First-principles data

HfO$_{2}$($\bar{1}$11) (monoclinic, clean surface), surface Hf atom (bonded to 6 O, and to O and C of the adsorbate; 0.9 Å below the adsorbate-free surface's top heavy atom) beside intact adsorbed CO2, surface concentration Γ = 0.76 nm⁻²
functional: HSE06 ΔSCF on r²SCAN+rVV10 geometries
remark: its lab check passed, but had no case like this; its calibration, in a metal, may not carry over; less sure for a transition metal in a compound
binding energy E$_{b}$ of the hafnium 4f7/2 level with respect to the vacuum level of the surface without adsorbates (calibrated to one measured line): 21.87 eV